Calculated properties

r2SCAN meta-GGA gives Ge [Fd-3m] (biaxial tension, ε_xx = ε_yy, σ_zz = 0, z ⊥ (100)) a ρv² of the softest acoustic branch as q → 0 (ε_biaxial = 14%) of 8.3 GPa. rev-vdW-DF2 gives the reaction WCl6* → WCl5* + Cl* on Si-terminated tetragonal WSi2(112) (remark: this method missed its lab check; the barrier may be too low, as DFT didn't follow the whole path) an activation energy from the adsorbed reactant of 0.03 eV and a transition-state energy relative to the gas-phase reactant of -2.24 eV. a mean-field microkinetic model on r2SCAN+rVV10//rev-vdW-DF2 (worse than guessing on published processes) predicts that thermal ALD of MoSi2 on Si-terminated tetragonal MoSi2(112) from MoOCl4, then SiH4 (doses: 10 Pa for 2 s then 100 Pa for 10 s, with 5 s purges) (remark: this model missed its lab check; some by-products' volatility is assumed; saturation is unsure, as dense layers rebuild the surface; no growth of MoSi2, with solid SiO2 favoured; that may be false, as this functional puts deposition too far uphill) has a net Mo GPC at 100 °C of 0.00 atoms/nm², a net Si GPC at 100 °C of 0.00 atoms/nm², a net Mo GPC at 200 °C of 0.00 atoms/nm², a net Si GPC at 200 °C of 0.00 atoms/nm², a net Mo GPC at 300 °C of 0.00 atoms/nm² and a net Si GPC at 300 °C of 0.00 atoms/nm². DD-r2SCAN predicts that a substitutional P impurity at the O site (PO) in low quartz (SiO2) (spin state with total moment 1 μB for defect charge 0 and 0 μB for defect charge -1) (remark: such values missed their lab check) has a vertical emission energy for radiative capture of an electron by the defect in charge state 0 of 2.81 eV, a vertical optical ionization energy, electron to the conduction band, initial charge state -1 of 4.86 eV, a vertical PL energy, valence band hole captured by the defect at q = -1 of 5.72 eV and a vertical absorption energy for exciting a valence band electron to the defect at charge 0 of 7.77 eV. scalar-relativistic r2SCAN gives an isolated pair of neutral Ar and Bi atoms (lowest electronic state found, relative to the separate atoms) (remark: not checked against measurements; lacks spin-orbit coupling, which matters here) a potential energy of interaction with the atoms 2.8 Å apart of 0.699 eV, a potential energy of interaction with the atoms 3 Å apart of 0.376 eV, a potential energy of interaction with the atoms 3.25 Å apart of 0.164 eV, a potential energy of interaction with the atoms 3.5 Å apart of 0.065 eV and a potential energy of interaction with the atoms 3.75 Å apart of 0.020 eV. ωB97M(2)//PBE0-D3(BJ) gives the gas-phase reaction TaCl5 → TaCl4 + Cl a bond dissociation enthalpy (BDE) at 298 K of 351.8 kJ/mol. LAK + Landauer transport predicts that Cl substituting for Si at the (101) twin boundary in MnP-type NiSi (0.99 solute atoms per nm²) (remark: the same calculation in r2SCAN missed its lab check on pure metals' clean boundaries; a lower structure may exist; may not be converged) has an excess specific resistance relative to the clean boundary of 0.48 fΩ m², an AR of 2.23 fΩ m², a 1 − T̄ (T̄ = mean electron transmission probability) of 58.0 % and a G/A (Landauer) of 0.2597 ×10¹⁵ S/m². DD-r2SCAN predicts that a Si interstitial (Si_i) in beta-Si3N4 (spin state with total moment 0 μB for defect charge +2 and 1 μB for defect charge +1) (remark: other motions may carry the capture; such barriers missed their lab check, and real ones can be far lower) has a non-radiative hole-capture barrier by Marcus theory, starting from charge state +1 of 1.22 eV. ωB97X-D3(BJ) gives the gas-phase abstraction CoCl2 + SiH3 → CoCl + SiH3Cl an entropy change of the reaction at 298 K and 1 bar of -7.9 J/(mol K) and a ZPE correction to ΔH_rxn of 9.7 kJ/mol. scalar-relativistic MP2 predicts that a free pair of neutral manganese and technetium atoms (lowest-energy state found, with respect to the isolated atoms) (remark: not checked against measurements; less sure, as one determinant describes the pair poorly; far from CCSD(T), as second order isn't enough) has a potential energy of interaction with the atoms 1.4 Å apart of 0.530 eV and a potential energy of interaction with the atoms 1.5 Å apart of -2.315 eV. r2SCAN-D4/SMD//B3LYP-D4 predicts that the aqueous reaction H2O + Zr(OH)3(OZrF(OH)2) → ZrF(OH)3 + Zr(OH)4 (undissociated molecules at 1 mol/L in pure water, no explicit solvent) (remark: checked against only a few measurements) has a ΔG_rxn at 25 °C of 8.3 kJ/mol. HSE06 on r2SCAN geometries predicts that an O atom (bonded to 1 In, 1 Ga and 2 Zn; 2.89 Å from the defect) at interstitial H (charge -1; as H on metal; nearest metals Zn at 1.6 Å, Zn at 1.7 Å, In at 2.3 Å, Ga at 3.3 Å and Zn at 3.5 Å) in reduced-density amorphous InGaZnO4 (ρ = 5.53 g cm⁻³) (remark: such values missed their lab check; a learned potential made the glass; usually not the lowest form at this charge; the sign means little, as η is near 1) has a ¹⁷O quadrupole coupling C_Q (eQV_zz/h) of 1.74 MHz. r2SCAN+rVV10 gives the etch step *MoO + *O → MoO2(g) (the Mo is an adatom, and takes O from the terrace) on Mo(110) whose terrace holds 3.6 O atoms per nm² (1.12 nm^2 surface supercell) (remark: not checked against measurements) an activation energy of 0.33 eV and a reverse barrier height referenced to the adsorbed products of 0.49 eV. r2SCAN meta-GGA predicts that the H interstitial neighboring a substitutional C impurity at the O site (H_i–C_O) in monoclinic HfO2 [P21/c] (charge +1, at a 3-fold site of O, C1 symmetry, atom: the defect's H, with 1 C and 1 Hf as neighbours) has an on-site force constant along the stiffest axis (all other atoms fixed) of 34.1 eV/Å², a middle eigenvalue of the on-site force-constant matrix with all other atoms held fixed of 6.35 eV/Å², a self-force constant along the softest principal axis with the rest of the lattice frozen of 1.78 eV/Å² and a harmonic ZPE(H) − ZPE(D) of 89 meV. r2SCAN meta-GGA predicts that an additional copper atom in the amorphous In2O3 matrix (q = +2, cell-to-cell mean) (remark: not checked against measurements; a learned potential made the glass) has a diffusion barrier for 10 Å of travel starting at the global-minimum site of 2.07 eV. ωB97M-V/SMD//B3LYP-D4 predicts that the aqueous cleavage of the Si-O bond of Si(CH3)3-OSi(OH)3 (a cluster model of a silylated oxide or low-k film) by HF with HCl (direct mechanism with no adduct intermediate, 3 additional explicit waters, preformed etchant complex at 1 mol/L) (remark: this method missed its lab check) has an in vacuo electronic energy contribution to the free energy of activation at 25 °C of 32.7 kJ/mol, an implicit solvation contribution to the free energy barrier at 25 °C of -13.5 kJ/mol, a ΔZPE term of the free-energy barrier ΔG‡ at 25 °C of 11.5 kJ/mol, a thermal contribution to the activation enthalpy (excluding zero-point energy) at 25 °C of 0.0 kJ/mol and a -TΔS term in the Gibbs free energy barrier at 25 °C of 56.7 kJ/mol. r2SCAN+rVV10 gives the etch step (*Si)2(*SiH)SiH + HCl(g) → (*Si)(*SiH)SiHCl + *SiH (HCl breaking the Si-Si back bond; biaxially strained by +2%) on Si(100)-(2×1), with one H on each dimer atom (1.23 nm² cell) a Si-Cl distance at the transition state (a bond that the reaction forms) of 2.98 Å, a Si-H distance at the transition state (a bond that the reaction forms) of 1.69 Å, a scissile Cl–H bond length in the transition structure of 1.93 Å, a scissile Si–Si bond length in the transition-state geometry of 2.76 Å and a lower bound for the imaginary wavenumber at the transition state of 428 cm-1. r2SCAN+SOC + Boltzmann transport with a constant mean free path predicts that Tl [Im-3m] (after r2SCAN structural relaxation) (remark: not checked against measurements; the lattice has imaginary phonons at 295 K in one or more functionals) has a three-axis average of the transverse orbital MR at a field-mean free path product of 100 T nm of 0.26 %, a three-axis average of the transverse orbital MR at a field-mean free path product of 1000 T nm of 12 %, a longitudinal orbital magnetoresistance Δρ/ρ at Bℓ = 100 T nm, averaged over three axes of 0.090 % and a longitudinal orbital magnetoresistance Δρ/ρ at Bℓ = 1000 T nm, averaged over three axes of 3.9 %. LAK + Boltzmann transport with a constant mean free path gives Pt5CdAs [P4/mmm] (after r2SCAN structural relaxation) (remark: the same calculation in r2SCAN missed its lab check) a Hall carrier density at 295 K from the absolute value of the average Hall coefficient of 1.17 ×10²² cm⁻³ and a 295 K Hall mobility per nm of MFP of 3.38 cm²/(V s). ωB97X-D3(BJ) predicts that the homogeneous gas reaction MoO2F2 + CH3OH → Mo(OHCH2O)(OH)F2 (addition route) has a Hirshfeld charge of Mo in the first reactant of 1.10 e, an internuclear distance of the reacting H–C bond in the second reactant of 1.10 Å and a Mayer bond order in reactant 2 of the H–C bond involved in the reaction of 0.99. B3LYP-D4/C-PCM with 12 explicit outer waters predicts that aqueous [Ti(H3SiO4)(OH)5]²⁻ (octahedral, singlet, ligand bound by 1 O, protonated at O ×3; ligand, in any protonation state: silicate) has a mean Ti–O_ligand bond distance of 1.936 Å, a mean Ti–O(hydroxido) bond length of 1.980 Å, a count of donated hydrogen bonds to outer-sphere water of 3 and a total number of HBs accepted from the outer solvating waters of 10. transition-state theory on r2SCAN+rVV10 predicts that the reaction O-H* + MoCl5 → O-MoCl4* + HCl at a full inhibitor layer of bis(dimethylamino)dimethylsilane (bound by SiMe2(NMe2)2 + H* → SiC4H12N* + C2H7N; 1.4 per nm²) on Cu2O(100) surface bearing 5.6 bridging OH groups per nm², representing the native oxide of copper (supercell area 1.43 nm², p_gas = 10 Pa) (remark: not checked against measurements; an unconfirmed saddle; with estimated vibrations) has an Arrhenius activation energy of the surface reaction starting from the adsorbed state at 400 °C of 0.83 eV, a log10 of the attempt frequency for reaction from the adsorbed state in s⁻¹ at 400 °C of 13.2, a log10[k(400 °C)/s⁻¹] for the adsorbed precursor state reacting of 7.0, a log10 k_r (reverse reaction, k_r in s⁻¹) at 400 °C of 8.0 and a log10 γ (γ = reaction probability per collision) at 400 °C of 0.0. optB88-vdW//r2SCAN+rVV10 predicts that tricarbonyl(trimethylenemethane)ruthenium adsorbed on a full inhibitor layer of ethanol (bound by EtOH + OH* → C2H5O* + H2O; 4.1 per nm²) on a-TiO2 with an OH site density of 4.1 sites/nm² (simulation cell cross-section 1.46 nm²) (remark: not checked against measurements; one patch of a glass that a learned potential made) has a molecular adsorption energy (negative if bound) of -0.85 eV. r2SCAN meta-GGA predicts that an isolated 0.66 nm thick (100) slab of CoSi [P213] (thickness: 12 atomic layers, termination on both faces: Co/Si cut 0.87 Å above the next Co/Si layer, temperature: 300 K, current direction: less conductive in-plane <100>) (remark: not checked against measurements; magnetic here, unlike the bulk, perhaps spuriously; functionals differ widely on its moments) has a width-normalised ballistic conductance for a chemical potential shift of -0.2 eV of 2.73 G₀/nm, a width-normalised ballistic conductance for a chemical potential shift of -0.1 eV of 3.31 G₀/nm, a width-normalised ballistic conductance for a chemical potential shift of +0.1 eV of 3.01 G₀/nm and a width-normalised ballistic conductance for a chemical potential shift of +0.2 eV of 2.65 G₀/nm. r2SCAN+rVV10 gives a top Zn atom (originally bonded to 3 O) carrying 2 Cl and 2 N2H4 (the surface has 2 H on its O atoms) on adsorbate-free wurtzite ZnO(10-10) (1.34 nm^2 surface supercell) (remark: a state may be metastable) a q_Bader(Zn) of 1.24 e, a sum of the Bader charges of the ligands of -1.07 e, an outward displacement Δz of the zinc atom of 1.99 Å, a minimum bond length of the Zn atom to the surface of 1.93 Å and a number of unbroken bonds between the Zn atom and the surface of 1. r2SCAN on HSE06 geometries gives a Si-site vacancy neighboring a substitutional O impurity at the C site (VSi–OC) in 4H-SiC [P63mc] (4H polytype, charge -1, spin 1/2, on the hexagonal site of C and the quasi-cubic site of Si, about C1 symmetry, nucleus: C with 3 Si at 1.78 to 1.79 Å, 3.37 Å from the atom with the most spin) a site spin magnetisation (Voronoi-cell integration) of 0.087 electrons. HSE06 hybrid DFT predicts that an Al atom (bonded to 4 O at 1.76 to 1.77 Å; 5.2 Å into the amorphous Al2O3 from the interface) in a stack of amorphous Al2O3 film on amorphous InGaZn4O7 (remark: one small model of the interface) has an Al IAO charge (ground state) of 1.37 e. optB88-vdW//rev-vdW-DF2 gives dissociation of adsorbed SiCl3N(CH3)2 into SiCl2N(CH3)2* and Cl* on Si-terminated NbSi2(10-12) (remark: the same calculation in rev-vdW-DF2 missed its lab check) an activation energy from the adsorbed reactant of 0.62 eV and a transition-state energy relative to the gas-phase reactant of -0.22 eV. DFT (PBEsol) gives the (10-11)[1-210] symmetric tilt grain boundary in hcp Zr (remark: not checked against measurements) a work of separation of the interface of 3.40 J/m². PBE0-D3(BJ)//ωB97X-D3(BJ) gives the gas-phase ion-pair formation e⁻ + SiMe2F → SiMeF⁺ + CH3⁻ + e⁻ (remark: not checked against measurements) a thermochemical threshold E_th(0 K) of 11.21 eV. transition-state theory on HSE06-D3(BJ)//r2SCAN+rVV10 gives the reaction O-H* + Ru(EtCp)(dmpd) → O-Ru(dmpd)* + EtCpH (Ru(EtCp)(dmpd) = (2,4-dimethylpentadienyl)(ethylcyclopentadienyl)ruthenium) on a-Al2O3 with an OH site density of 7.2 sites/nm² (supercell area 1.11 nm², p_gas = 10 Pa) (remark: r2SCAN+rVV10 missed its lab check on sticking probabilities; crowded by its periodic images; one patch of a glass that a learned potential made; the slab has a lower form; with estimated vibrations) a log10 of the net rate per site in s⁻¹ at 150 °C, ignoring competing reactions of -19.0, a log10 of the net rate per site in s⁻¹ at 250 °C, ignoring competing reactions of -14.7, a log10 of the net rate per site in s⁻¹ at 350 °C, ignoring competing reactions of -12.3 and a log10 of the net rate per site in s⁻¹ at 450 °C, ignoring competing reactions of -10.6. DFT-LDA gives layered hexagonal GaN (constrained planar) with 25% of the cations replaced by Sc in complete columns along the c axis (supercell of Ga36Sc12N48, σ_ij = 0 for all components) a lattice constant a of 3.390 Å and a lattice constant c of 4.516 Å.